Calculated properties

DFT-r2SCAN run on La3Zn2In3 [Cmcm] finished: mean Bader basin volume (La) = 26.2 Å³, mean Bader basin volume (Zn) = 22.5 Å³, mean Bader basin volume (In) = 31.2 Å³
DFT-r2SCAN run on CoIr3 [R-3m] finished: mean Bader basin volume (Co) = 10.2 Å³, mean Bader basin volume (Ir) = 14.6 Å³
r²SCAN+rVV10 run on CsCo2Se3 [Cmcm] finished: mean Bader basin volume (Cs) = 36.1 Å³, mean Bader basin volume (Co) = 12.7 Å³, mean Bader basin volume (Se) = 32.4 Å³
DFT-r2SCAN run on CaZr4N6 [Cmcm] finished: mean Bader basin volume (Ca) = 11.9 Å³, mean Bader basin volume (Zr) = 10.9 Å³, mean Bader basin volume (N) = 14.6 Å³